Simulation summary

Formula	Symmetry	Case	Method	Result	experiment
tetragonal MnCo2Mg3	P4/mmm, no. 123	-	r²SCAN	electronic DOS in a window of about ±0.2 eV centered on the Fermi energy 0.384 states/eV per atom; near-E_F spin polarization -15.28 %; isotropic shear modulus μ (Hill approximation) 39.07 GPa; isotropic Young's modulus in the Voigt–Reuss–Hill (VRH) scheme 97.92 GPa; C11 92.25 GPa; C12 69.92 GPa	-
orthorhombic Bi2Se3	-	-	r²SCAN	hole effective mass (harmonic mean over directions) 0.562 m0	Bi2Se3 (R-3m): hole mass = 0.25 m_e (density-of-states, from transport)
triclinic C10H6N2O4	P-1, no. 2	under 3 GPa pressure	r2SCAN+D3(BJ)	longest N bond length in the first coordination shell 1.230 Å; volume change -13.73 %	-
CoPd2	Immm	+0.75% biaxial strain in the (001) plane	GGA-PBEsol	electronic DOS in a window of about ±0.2 eV centered on the Fermi energy 0.961 states/eV per atom; mean magnitude of the group velocity on the Fermi surface 3.269 10⁵ m/s; near-E_F spin polarization -71.59 %; largest on-site spin moment 2.023 μ_B; magnetocrystalline anisotropy energy (MAE, easy axis positive) 0.031 meV atom⁻¹; K_MCA (> 0 for an easy axis) 0.370 MJ/m³	-